DFT results

According to r2SCAN-L, In₄TaHf (space group P4/mmm) (+2% biaxial strain in the (001) plane, other dimensions held) has an electronic density of states near the Fermi level (within about 0.2 eV) of 0.543 states/eV per atom, an E(ε) − E(0) of 10.92 meV atom⁻¹ and an average in-plane stress (tensile positive) of 3.530 GPa.
At the rev-vdW-DF2 level, InTa₃ (space group P4/mmm) (-2.4% biaxial strain in the (100) plane) shows an atomic volume of 18.4 Å³ per atom.
At the DFT-PBEsol level, Zn₅MgNi (space group P4/mmm) shows an electronic density of states near the Fermi level (within about 0.2 eV) of 0.361 states/eV per atom.
At the DFT-r2SCAN level, NbMo3 (space group P4/mmm) (remark: doubtful) shows a mean Fermi speed of 7.046 10⁵ m/s.